According to rev-vdW-DF2, WSi₂As₂P₂ (#160) has an E_f of -0.17 eV per atom.